Computed values

When a defect pair of Si at the Ga position and a H interstitial in hexagonal gallium mononitride (net spin 1 μB at charge +1 and 0 μB at charge 0) is calculated with DD-r2SCAN + one-dimensional multiphonon theory with HSE06 coupling (remark: one charge is never the lowest (negative U); the pair isn't bound at some charges; such values missed their lab check badly, and real capture can be far faster), the electron capture cross-section σn at room temperature via direct multiphonon emission, defect charge q = +1 before capture is 1.6e-14 cm².
We ran LAK on r2SCAN geometries on an O atom (bonded to 2 In and 1 Ga; 3.48 Å from the defect) at an O vacancy (charge +2; the missing O was bonded to 3 Ga; nearest metals Ga at 2.2 Å, Ga at 2.2 Å, Ga at 2.8 Å, Ga at 2.9 Å and Ga at 3.5 Å) in amorphous InGaO_x (In/Ga = 1/1) (remark: such values missed their lab check; a learned potential made the glass) and found that its C_Q (e²qQ/h) of ¹⁷O is 4.58 MHz.
We ran LAK on r2SCAN geometries on a Ga atom (bonded to 5 O at 1.84 to 2.09 Å) in amorphous In-Ga oxide (In:Ga = 2:1) (defect-free, quenched sample 4) (remark: such values missed their lab check; a learned potential made the glass) and found that its ⁷¹Ga quadrupole coupling constant (C_Q) is 23.3 MHz.
We ran PBEsol on rescaled r2SCAN geometries on a free-standing 0.7 nm thick (110) film of Nb (Im-3m) (3 atomic layers, with 6.4 N atoms/nm² adsorbed in an ordered layer on the top face, 300 K, current along [001]) (remark: not checked against measurements) and found that its ballistic conductance per unit width G/W is 10.6 G₀/nm, its area-specific ballistic conductance G_bal/A is 1.18 ×10¹⁵ S/m², its specific ballistic conductance (G/A) divided by its bulk value is 0.598, its σ/σ_bulk (same constant τ) is 0.475 and its ballistic conductance ratio G/G_clean (same crystallographic direction) is 0.648.
We ran DD-RSH-CAM on Ni on Mg's site in MgAl2O4 spinel (Fd-3m) (remark: this charge state isn't settled) and found that its r_min(Ni–O), charge state q = -1 is 1.99 Å and its Ni dopant offset from the lattice site at q = -1 is 0.13 Å.
We ran transition-state theory on ωB97M-V//r2SCAN+rVV10 on the reaction O-H* + HfCl4 → O-HfCl3* + HCl (first ligand exchange) on Si(111), with one OH on each top Si atom (1.15 nm² cell) (remark: r2SCAN+rVV10 missed its lab check on barriers) and found that its log k (base 10, s⁻¹) referenced to the adsorbed state, T = 100 °C is 8.1, its log k (base 10, s⁻¹) referenced to the adsorbed state, T = 200 °C is 8.9, its log k (base 10, s⁻¹) referenced to the adsorbed state, T = 300 °C is 9.5 and its log k (base 10, s⁻¹) referenced to the adsorbed state, T = 400 °C is 9.9.
We ran PBE0-D3(BJ)//ωB97X-D3(BJ) on the gas-phase reaction MoOCl3 + H2O2 → MoO(OOH)Cl2 + HCl (remark: the same calculation in ωB97M-V missed its lab check on transition metals' reaction enthalpies) and found that its 298 K reaction enthalpy is -10.2 kJ/mol.
We ran RPBE on r2SCAN+rVV10 geometries on an orthorhombic (Pca2_1) Hf0.5Zr0.5O2(001) ferroelectric capacitor with Mo(110) electrodes at zero bias (8 cation planes thick, ordered alloy, bcc Mo strained to fit the film, abrupt single-domain model, polarization counted from cubic fluorite, polarized from bottom to top, with one added O atom between cation planes 7 and 8 from the bottom, one per 79 Å², neutral cell) (remark: not checked against measurements; the defect may be spread over several sites) and found that its formation energy of the inserted oxygen atom relative to O2 at 0 K, uncorrected is -2.30 eV.
When an O atom (bonded to 4 In; 2.60 Å from the defect) at an O vacancy holding one H (charge +1; as H on metal; the missing O was bonded to 4 In; nearest metals In at 2.0 Å, In at 2.1 Å, In at 2.2 Å, In at 2.9 Å and In at 3.5 Å) in amorphous In2O3 is calculated with r2SCAN (remark: such values missed their lab check; a learned potential made the glass; the sign means little, as η is near 1), the C_Q (e²qQ/h) of ¹⁷O is -2.22 MHz and the asymmetry ηQ of the quadrupole coupling tensor is 0.96.
When the reaction H2* → 2 H* on Ni-terminated δ-Ni2Si(100) (axes b < a < c) precovered with 2.9 PF3 per nm² (1.05 nm² cell) is calculated with optB88-vdW//rev-vdW-DF2 (remark: not checked against measurements), the reaction energy E_rxn, non-interacting separate adsorbates is 0.00 eV.
When a defect pair of C at the Si position and a Si-site vacancy in zinc-blende SiGe (an ordered alloy, charge -1, Cs symmetry) is calculated with HSE06 at r2SCAN's lattice (remark: the ground state's spin is unsure; the cell may be too small), the C–Ge separation averaged over 4 neighbours of the defect's carbon atom (64-site supercell, single-k-point sampling) is 2.091 Å.
When a Zn interstitial in AlSb (aluminium antimonide) (F-43m) (neutral) is calculated with PBEsol (partly with r2SCAN force constants) + T-matrix and Boltzmann transport (remark: the same calculation in r2SCAN missed its lab check), the κL at room temperature with 1 × 10¹⁷ defects/cm³ is 40.7 W m-1 K-1, the κL at room temperature with 1 × 10¹⁸ defects/cm³ is 40.0 W m-1 K-1, the lattice heat conductivity for 1 × 10¹⁹ defects per cubic centimeter at room temperature is 35.2 W m-1 K-1, the κL at room temperature with 1 × 10²⁰ defects/cm³ is 20.8 W m-1 K-1 and the kL (300 K, defect conc. 1e21 cm⁻³) is 8.25 W m-1 K-1.
We ran transition-state theory with Eckart tunneling on ωB97M-V//ωB97X-D3(BJ) on the gas-phase abstraction Ru(cod)(CO)3 + H → Ru(cyclo[CH2CH2CHCHCH2CHCHCH])(CO)3 + H2 (cod: 1,5-cyclooctadiene) (remark: not checked against measurements) and found that its log10 of the high-pressure-limit rate constant (cm³ molecule⁻¹ s⁻¹) at 100 °C is -12.9, its log10 of the high-pressure-limit rate constant (cm³ molecule⁻¹ s⁻¹) at 200 °C is -12.4, its log10 of the high-pressure-limit rate constant (cm³ molecule⁻¹ s⁻¹) at 300 °C is -12.1 and its log10 of the high-pressure-limit rate constant (cm³ molecule⁻¹ s⁻¹) at 400 °C is -11.9.
We ran DD-RSH-CAM on Pd at the Ga position in Al3GaP4 (P-43m) (an ordered alloy) (remark: less sure for a partly filled d or f shell) and found that its (0/1+) charge transition level above the VBM is 0.45 eV, its (0/1+) charge transition level below the CBM is 2.01 eV, its (1−/0) charge transition level above the VBM is 1.11 eV, its (1−/0) charge transition level below the CBM is 1.35 eV, its (2−/1−) charge transition level above the VBM is 1.95 eV and its (2−/1−) charge transition level below the CBM is 0.51 eV.
When the fourth intermediate in the aqueous cleavage of the Si-O bond of SiF3-OSi(OH)3 (a cluster model of SiO2) by F⁻ (6 further explicit waters, etchant at 1 mol/L, associative path; at this point: adduct) is calculated with ωB97M-V/SMD//B3LYP-D4, the WBI of the Si–O bond to the leaving group is 0.35, the IAO-derived charge of the silicon center is 1.97 e and the IAO atomic charge on the departing O atom is -0.85 e.
We ran DD-PBE0 on HSE06 geometries on a defect pair of C at the P position and a P-site vacancy in cubic indium monophosphide (F-43m) (charge +1, spin 1/2, about Cs symmetry, nucleus: In with 3 P at 2.53 to 2.54 Å, with the most spin) (remark: this charge is never the stable one; the isotropic part lacks core polarization) and found that its A_iso(¹¹⁵In) is 531 MHz and its b(¹¹⁵In) (A∥ = a + 2b) is 71.6 MHz.
We ran HSE06 on r2SCAN+rVV10 geometries on Ga/W co-substituted anatase TiO2 with 2 Ga and 1 W on the Ti sublattice per 16 f.u. (lowest arrangement found, stress-free) (remark: the same calculation in r2SCAN+rVV10 missed its lab check; these methods wrongly put other TiO2 phases below rutile) and found that its energy relative to rutile is -52.8 meV per formula unit.
We ran optB88-vdW//rev-vdW-DF2 on CH3OH(a) → CH2OH(a) + H(a) on the Mo(321) surface with a preadsorbed iodine density of 6.3 atoms/nm² (1.11 nm² cell) (remark: not checked against measurements) and found that its reaction energy E_rxn, non-interacting separate adsorbates is 0.09 eV.
We ran PBEsol on r2SCAN+rVV10 geometries on an unsupported (101) nanosheet comprising 2 cationic layers of t-Hf0.5Zr0.5O2 (P42/nmc) (indexed on a 3.6 × 3.6 × 5.2 Å cell, Hf and Zr in alternate planes, with 4 H2O taken up on each face per 45 Å² cell) (remark: not checked against measurements; it may have no barrier to the lower form; only metastable) and found that its E_rel w.r.t. monoclinic P21/c bulk and H2O(g) at 0 K is -151.1 meV per cation.
We ran r2SCAN on an O atom (neighbours Ga at 1.81 Å (which has 4 O), Zn at 2.01 Å (4 O), Zn at 2.09 Å (4 O), Zn at 2.13 Å (5 O)) in amorphous multicomponent oxide with In, Ga and Zn cations in a mole ratio of 2:1:3 (defect-free, quenched sample 5) (remark: not checked against measurements; a learned potential made the glass) and found that its O 1s XPS binding energy shift (initial-state approximation) referenced to the mean of all O sites in the defect-free film is 0.13 eV.
When a Ga atom (bonded to 4 O; 3.66 Å from the defect) at an O vacancy (charge 0; the missing O was bonded to 3 Ga; nearest metals Ga at 1.4 Å, Ga at 2.2 Å, Ga at 2.8 Å, Zn at 3.3 Å and Ga at 3.3 Å) in amorphous GaZnO_x (Ga/Zn = 2/1) is calculated with r2SCAN (remark: such values missed their lab check; a learned potential made the glass), the ⁷¹Ga quadrupole coupling constant (C_Q) is -10.2 MHz and the asymmetry ηQ of the quadrupole coupling tensor is 0.74.
When silicon-germanium bond oxidation by an aqueous etchant of H2O2 plus HF in the SiH3-GeH3 cluster used to model SiGe (3 further explicit waters, etchant at 1 mol/L, its parts already together, multistep oxidation) is calculated with PBE0-D3(BJ)/SMD//B3LYP-D4 (remark: this method missed its lab check; in ωB97M-V/SMD it lies below a neighboring minimum, so is no barrier from that side), the ΔG(separated reactants → TS1) for Si-O formation with 4 H transfers at 25 °C is 91.5 kJ/mol.
We ran r2SCAN on a Ga atom (bonded to 5 O; 3.46 Å from the defect) at interstitial H (charge -1; as H on metal; nearest metals In at 1.8 Å, In at 2.0 Å, Ga at 3.2 Å, Zn at 3.3 Å and Ga at 3.5 Å) in amorphous multicomponent oxide with In, Ga and Zn cations in a mole ratio of 3:1:1 (remark: such values missed their lab check; a learned potential made the glass; usually not the lowest form at this charge; the sign means little, as η is near 1) and found that its ⁷¹Ga quadrupole coupling constant (C_Q) is -13.4 MHz and its asymmetry ηQ of the quadrupole coupling tensor is 0.97.
We ran r2SCAN+rVV10 on a bilayer of GaSe-type Ga2SSe (Se-Ga-Ga-S from the bottom) on SnS2 in AbC BaaB stacking (sites lettered from the bottom, anions in capitals, strained to a common lattice) (remark: not checked against measurements) and found that its energy relative to AbC AccA stacking is 6.61 meV per unit cell, its van der Waals gap (distance between facing atomic planes) is 3.224 Å, its Δφ (electrostatic potential in vacuum, above minus below) is -198.6 mV, its rigid-layer shear mode frequency is 14.9 cm^-1, its layer-breathing phonon frequency with the layers treated as rigid is 28.5 cm^-1 and its bottom-to-top interlayer electron transfer Δn is -0.77 ×10¹² cm⁻².
We ran r2SCAN on an In atom (bonded to 6 O; 3.72 Å from the defect) at interstitial H (charge -1; as H on metal; nearest metals Zn at 1.6 Å, Zn at 2.4 Å, In at 2.7 Å, In at 3.3 Å and In at 3.4 Å) in amorphous InZnO_x (In/Zn = 2/1) (remark: such values missed their lab check, which had only other elements; a learned potential made the glass; usually not the lowest form at this charge) and found that its nuclear quadrupole interaction constant C_Q(¹¹⁵In) is -165 MHz and its asymmetry ηQ of the quadrupole coupling tensor is 0.49.
We ran rev-vdW-DF2 on an ordered monolayer of the sulfonic acid C8H18O3S (R-SO3H → RSO3* + ½ H2, R = octyl) on bare RuAl(110) surface (3.19 molecules per nm², 2 per cell) (remark: not checked against measurements; r2SCAN+rVV10's magnetism here may be an artefact) and found that its monolayer formation energy per molecule from the uncoated substrate and the vapor (negative values favorable) is -2.14 eV, its monolayer formation energy per unit area from the uncoated surface and the gas (negative if favourable) is -6.8 eV/nm² and its WF of the uncoated surface is 4.95 eV.
When an added Au atom in a-SiO2 (mean over cells' lowest sites) is calculated with HSE06 on r2SCAN geometries (remark: not checked against measurements; a learned potential made the glass; charge or spin leaves the guest in some cells; an electronic state is unsure; this method may prefer other sites; inside a band), the (2+/3+) charge transition level above the VBM is -0.67 eV.
We ran r2SCAN+rVV10 on r2SCAN geometries on one impact of a neutral 25 eV Kr atom on clean (111)-oriented copper surface (incident along the normal, aimed at a point 0.1 Å from the highest Cu atom, on a line that passes 0.10 Å from Cu at the top and 1.36 Å from Cu 2.1 Å below the top, slab at 0 K, at the moment of the greatest force on the projectile) (remark: not checked against measurements; one trajectory, not a mean) and found that its potential energy relative to the slab at rest and the projectile at infinity is 11.96 eV.
When the short-circuited Ru/wz-Al0.67Sc0.33N/Ru heterostructure with all layers (0001)-oriented (8 cation planes thick, ordered alloy with zigzag chains of the rarer cation, hcp Ru strained to fit the film, abrupt single-domain model, with 1/3 N removed for each outermost cation at its top interface, polarized away from the top interface) is calculated with LDA on r2SCAN+rVV10 geometries (remark: not checked against measurements; includes any change in the interface's reconstruction), the energy change from the stoichiometric interface (relative to N2 at 0 K, uncorrected) is 2.16 eV per N removed.
We ran PW6B95-D3(BJ)//ωB97X-D3(BJ) on the ligand exchange Sb(N(CH3)2)3(g) + SiH2Cl2(g) → Sb(N(CH3)2)2Cl(g) + SiH2ClN(CH3)2(g) (remark: not checked against measurements; part of the path wasn't followed, so the barrier may be higher; a lower saddle may exist) and found that its enthalpic barrier at 298 K from infinitely separated reactants along the singlet reaction path is -0.3 kJ/mol.
When a defect pair of Al at the Hf position and an O-site vacancy in baddeleyite-type hafnium(IV) oxide (on the O site with 3 Hf neighbours at a mean 2.08 Å, net spin 1 μB at charge +2 and 0 μB at charge +1, in a metastable form at charge +1) is calculated with r2SCAN (remark: one charge would lose its carrier to a band; the host also self-traps holes; from an extrapolated curve; such barriers missed their lab check, and real ones can be far lower), the height of the crossing point above the initial-state minimum in the configuration coordinate diagram, hole capture at q = +1 is 0.31 eV and the ΔEb for h⁺ capture (Marcus), initial charge state +1 is 0.32 eV.
We ran TASK on r2SCAN geometries on AlN (P63mc) with Si on 1.39% of the Al sites (6.7×10²⁰ cm⁻³) (periodic array of neutral dopants, at the undoped r2SCAN lattice, site symmetry m, no spin-orbit coupling) (remark: not checked against measurements; another form is close in energy, and other methods may prefer it) and found that its dopant-induced VB edge shift (host-core reference) is -0.009 eV, its spectral weight PKm(k) of the valence band edge state is 98 %, its percentage contribution of silicon to the valence band maximum (VBM) is 0.1 %, its valence band edge spin splitting (minority minus majority) is 0.005 eV, its CBM energy of the doped crystal relative to the pristine CBM, after alignment at the host cores is -0.010 eV and its conduction-band-edge spectral weight after doping is 90 %.